C6H8O4 in P-1 by r2SCAN+rVV10 => number of electrons in occupied 2p states per C atom 2.6, centroid of the occupied C 2p PDOS (E_VBM = 0) -4.39 eV, number of electrons in occupied 1s states per H atom 0.7, centroid of the occupied H 1s PDOS (E_VBM = 0) -4.74 eV, number of electrons in occupied 2p states per O atom 4.4, centroid of the occupied O 2p PDOS (E_VBM = 0) -3.01 eV